First-principles data

formula  space group  case  method  remark  result
SiH₃-covered Mo/Si-terminated tetragonal MoSi₂(110)  -  1.25 nm² cell  rev-vdW-DF2  -  WF at 4.0 per nm² 4.57 eV; average Bader charge per adsorbate at a coverage of 4.0 nm⁻² -0.17 e; WF at 4.8 per nm² 4.45 eV; average Bader charge per adsorbate at a coverage of 4.8 nm⁻² -0.17 e; WF at 5.6 per nm² 4.34 eV; average Bader charge per adsorbate at a coverage of 5.6 nm⁻² -0.17 e
SiClI₃(ads) → SiClI₂(ads) + I(ads) on CoSi(100) with mixed Co/Si termination  -  -  r2SCAN+rVV10//rev-vdW-DF2  the same calculation in rev-vdW-DF2 missed its lab check; the slab's lower magnetic state isn't used  saddle-point energy with respect to the gaseous reactant -3.03 eV
amorphous In-Ga-Zn oxide (In:Ga:Zn = 1:4:1)  -  metal with a share of the trapped electrons at an O vacancy holding one H (charge -1; with two electrons trapped on metals)  r²SCAN  such values missed their lab check; a learned potential made the glass; some sites may ionize in a larger cell; some sites include a lasting rearrangement of the glass; most sites are probably less stable than at charge +1  gallium-71 quadrupolar coupling magnitude C_Q averaged across 7 sites where the atom is gallium 22.7 MHz; minimum absolute ⁷¹Ga quadrupolar coupling constant C_Q among 7 sites where that atom is Ga 13.3 MHz; magnitude of the strongest ⁷¹Ga NMR quadrupolar coupling C_Q among 7 such Ga sites 43.6 MHz; 1σ scatter in the magnitude of C_Q(⁷¹Ga) over 7 sites occupied by Ga 10.5 MHz
MFM capacitor of tetragonal (P4mm) BaTiO₃ (001) with its Co-terminated CoAl(001) top and bottom electrodes shorted  -  17 cation planes thick, ending in BaO, CsCl-type CoAl strained to fit the film, abrupt single-domain model  PBEsol on r2SCAN+rVV10 geometries  the same calculation in r2SCAN+rVV10 missed its lab check; sensitive to spin; carriers spilled into the film in r2SCAN+rVV10, so barriers and fields reflect a pinned band edge, not the interface; includes any change in the interface's bonding  ΔφBn on switching P from pointing toward the electrode to pointing away from it 0.61 eV
clean anatase TiO₂(101) surface  -  Cl atom (bonded to Ti of the surface) of the adsorbed product of the step MoO2Cl2 → MoO2Cl* + Cl*, coverage 0.86 per nm²  HSE06 ΔSCF on r2SCAN+rVV10 geometries  not checked against measurements; the product may have lower forms  Cl 2p3/2 binding energy shift relative to Cl bonded to Mo in gas-phase MoO₂Cl₂ -3.38 eV
wurtzite AlN doped with 16.7% Lu on the cation sites  -  (0001) film at 0% biaxial strain, one quasi-random Al40Lu8N48 cell, single domain  r2SCAN+rVV10  not checked against measurements  C11 335 GPa; C12 142 GPa; C13 122 GPa; C33 291 GPa; C44 103 GPa
2H-moly disulfide  P6₃/mmc, #194  bismuth at the molybdenum position (Bi_Mo)  HSE06  spin-orbit coupling matters here, and is left out; a charge may not be stable; this method missed its lab check  (−/2−) level relative to the valence band maximum 1.23 eV; (−/2−) level's depth below the conduction band minimum 0.22 eV
polar o-phase (Pca21) Hf₀.₅Zr₀.₅O₂ (011) film with 8 layers of metal ions and vacuum on both sides  -  polar axis c, Hf and Zr in alternate planes, 1×2 cell, with 1 × (OH⁻ added on the positive face and H⁺ added on the negative face) per 75 Å² cell  r2SCAN on r2SCAN+rVV10 geometries  not checked against measurements; includes the effect of the field from its faces' net charge  surface excess energy per unit area relative to the parent crystal and gaseous H₂O at 0 K, averaged over both sides 1.444 J m⁻²; relative energy (references: bulk monoclinic P21/c and free H₂O, 0 K) 476.8 meV per cation
alpha-quartz silicon(IV) oxide  -  boron–arsenic defect pair (B_Si–As_Si), charge 0, C1 symmetry, local vibrational mode: the 2nd highest of 3, in a phonon gap  r²SCAN  its lab check passed, but had no case like this; the structure may be metastable in r2SCAN  mode frequency (harmonic) 942 1/cm; mode wavenumber in the harmonic approximation (defect B as B-10 rather than B-11) 946 1/cm; harmonic vibrational frequency with ¹⁸O substituted for ¹⁶O at an O site 1.73 Å from the defect B atom 907 1/cm
Cu (111), bare  -  reaction Mo(MeCp)(CO)2(NO) → O* + C8H7MoNO2* (Mo(MeCp)(CO)2(NO) = dicarbonyl(methylcyclopentadienyl)(nitrosyl)molybdenum), 0.88 nm² cell  rev-vdW-DF2//r2SCAN+rVV10  r2SCAN+rVV10 missed its lab check on barriers  Ea from the adsorbed state 0.85 eV; ETS − E(separated reactants) 0.11 eV
GaN (gallium mononitride)  P6₃mc, #186  90° Shockley partial dislocation on the basal plane, Burgers vector 1/3⟨1-100⟩, line along ⟨11-20⟩, glide plane (0001), lowest core structure found, dipole array with cores 15 Å apart  dielectric-dependent r2SCAN hybrid on r2SCAN geometries  the same calculation in HSE06 missed its lab check  E_HOMO − E_VBM(bulk) over both dislocation cores, with bulk Eg = 3.7 eV 0.82 eV; lowest unoccupied level relative to the bulk VBM (over both cores, bulk band gap 3.7 eV) 3.26 eV
the gas-phase reaction [AlMe2I]2 → 2 AlMe2I  -  -  a collision-limit estimate on PBE0-D3(BJ)  not checked against measurements  upper bound on log10(k∞/s⁻¹) at 200 °C 6.0; upper bound on log10(k∞/s⁻¹) at 300 °C 8.3; upper bound on log10(k∞/s⁻¹) at 400 °C 9.9
TiN(111) with a mixed O/OH termination (O:OH = 2:1) filling all sites of the next N layer  -  N atom (in a molecule with no bond to the surface; bonded to H and 3 C; donating an H bond to O) of intact adsorbed NMe3, coverage 1.08 per nm²  r2SCAN on r2SCAN+rVV10 geometries  an idealized termination; the hole is probably overscreened in this small cell; a charge-transfer final state, so the main line may lie higher  Bader charge on core-ionised N, counting the hole's positive charge -1.15 e; increase in the adsorbate's Bader electron population with the core hole (an overestimate of the charge transfer) 0.49
the aqueous cleavage of the Ga-As bond of Ga(OH)2(H2O)-AsH2 (a cluster model of GaAs) by acid hydrolysis with H3O⁺  -  3 further explicit waters, etchant at 1 mol/L, hydrolysis  ωB97M-V/C-PCM//B3LYP-D4  this method missed its lab check; includes the metal's uptake of water; the metal may hold too few waters  free energy of the pre-reaction complex with respect to the isolated reactants at 25 °C -17.2 kJ mol⁻¹; ΔG‡ of the first step (H transfer) measured from the separated reactants at 25 °C 67.0 kJ mol⁻¹; relative Gibbs free energy of the intermediate at 25 °C (bond not yet cleaved, nothing new on the metal centre apart from water, separated reactants = 0) 31.6 kJ mol⁻¹; Gibbs energy ΔG of the post-reactive complex relative to the reactants at infinite separation (25 °C) 10.2 kJ mol⁻¹
CaZn₂Al₂  I4/mmm, #139  -  PBEsol + Boltzmann transport  the same calculation in r2SCAN missed its lab check  electrical resistivity due to phonon scattering at 373 K, current along a 9.81 micro-ohm cm; electron-phonon resistivity at 373 K along [001] 13.0 micro-ohm cm; direction-averaged phonon-limited resistivity at 373 K 10.7 micro-ohm cm
gas-phase dissociative ionization e⁻ + InMe(NMe3) → InMe + NMe3⁺ + 2 e⁻  -  -  CCSD(T)//ωB97X-D3(BJ)  not checked against measurements  thermochemical reaction threshold ΔE(0 K) 8.32 eV
YIr3  R-3m  r2SCAN structure  r2SCAN + Boltzmann transport with a constant mean free path  not checked against measurements  transverse orbital magnetoresistance Δρ/ρ at Bλ = 100 T nm (averaged over three axes) 3.3 %; transverse orbital magnetoresistance Δρ/ρ at Bλ = 1000 T nm (averaged over three axes) 71 %; longitudinal orbital MR ratio [ρ(B) − ρ(0)]/ρ(0) at Bℓ = 100 T nm, three-axis mean 1.6 %; longitudinal orbital MR ratio [ρ(B) − ρ(0)]/ρ(0) at Bℓ = 1000 T nm, three-axis mean 24 %
gaseous NiO(OH)  -  name: hydroxooxonickel  ωB97M-V//ωB97X-D3(BJ)  not checked against measurements  vertical electron affinity 2.73 eV; adiabatic EA 2.78 eV; first VDE of the corresponding monoanion 2.88 eV
the gas-phase reaction AlBr2 → AlBr + Br  -  -  a collision-limit estimate on r2SCAN-D4//PBE0-D3(BJ)  not checked against measurements  upper bound on log10(k∞/s⁻¹) at 200 °C -13.9; upper bound on log10(k∞/s⁻¹) at 300 °C -8.8; upper bound on log10(k∞/s⁻¹) at 400 °C -5.3
amorphous mixed oxide of indium, gallium and zinc in the atomic proportions 3:1:2  -  O atom (neighbours Zn at 2.02 Å (which has 4 O), Ga at 2.10 Å (5 O), In at 2.22 Å (6 O), In at 2.24 Å (6 O)), defect-free, quenched sample 2  LAK ΔSCF on r2SCAN geometries  not checked against measurements; a learned potential made the glass  ΔEB(O 1s) with respect to the pristine-film O average -0.18 eV
pre-reaction complex for the gas-phase reaction Ru(C₆H₆) + C₆H₅OH → RuH(OC₆H₅)(C₆H₆)  -  triplet; second reactant: a molecular model of a phenolic hydroxyl; surface modeled: an oxidised carbon mask, or a resist  ωB97M-V//ωB97X-D3(BJ) (ωB97X-V for some structures)  not checked against measurements  relative enthalpy at 298 K (vs. separated reactants) -104.3 kJ mol⁻¹
4H-carborundum  -  oxygen–boron defect pair (Oᵢ–B_C), 4H polytype, charge -1, on the C site with 4 Si at 1.89 Å, atom: Si with 1 B at 1.89 Å and 3 C at 1.90 Å, 1.9 Å from the defect  PBEsol ΔSCF on r2SCAN geometries  such values missed their lab check; the frozen core may make Si's shifts 10 to 20% too large  ΔEB(Si 2p) relative to the same site in the perfect lattice -1.19 eV; Si 2p core-level binding energy shift relative to the average over Si sites in the perfect crystal -1.21 eV
bare Ru(0001)  -  tetrakis(dimethylamido)hafnium adsorbed on a full inhibitor layer of hexafluoroacetylacetone (enol) (bound by Hhfac → C5HO2F6* + ½ H2; 2.5 per nm²), less one molecule per cell,, 1.57 nm² cell  transition-state theory on rev-vdW-DF2//r2SCAN+rVV10  not checked against measurements; with estimated vibrations  activation energy for molecular desorption from the Arrhenius equation at 250 °C 1.44 eV; base-10 logarithm of the rate constant for desorption of the intact molecule in s⁻¹ at 150 °C 6.4; base-10 logarithm of the rate constant for desorption of the intact molecule in s⁻¹ at 250 °C 9.7; base-10 logarithm of the rate constant for desorption of the intact molecule in s⁻¹ at 350 °C 11.9
Zr-site Ru in amorphous Zr₄₁Si₁₁N₄₈  -  mean over sites  r²SCAN  not checked against measurements; a learned potential made the glass; some hops don't start from their lowest state; some hops end in hardly any well; some hops differ from the host atom's; sites were chosen for an easy hop of the host's atom  activation energy of the vacancy hop relative to that of Zr itself (difference in barriers minus vacancy binding) -0.51 eV